Computed values

compound	case	theory	remark	orders of magnitude by which uptake on W(110) is faster than on Si3N4 at 150 °C
uncovered W(110) vs. NH2/NH-terminated amorphous Si3N4 (4.3 and 4.3 per nm² respectively)	initial uptake of tetrakis(tert-butoxo)hafnium after the inhibitor trimethoxy(propyl)silane (100 Pa; a full layer wherever it stays), precursor at 10 Pa	transition-state theory on rev-vdW-DF2//r2SCAN+rVV10 (no better than guessing on published processes)	this method missed its lab check on sticking probabilities; first steps on ideal surfaces, not a film's selectivity; one patch of a glass that a learned potential made; the slab has a lower form; this approach missed its lab check on selectivity	-20.3